Si0.5Ge0.5(100)-2×1:H (one per dimer atom) after H→Cl exchange at 6.5 per nm², recoil ejection of GeCl from the surface, surface-normal impulse toward the vacuum on all of GeCl, linked to the slab by 3 Ge–Si bonds, its Ge located 2.09 Å below the uppermost atom, 1.22 nm² cell at 0 K | r2SCAN molecular dynamics (remark: not checked against measurements) | estimated outward kinetic energy of the ejected GeCl after a recoil of 7.902 eV: 0.06 eV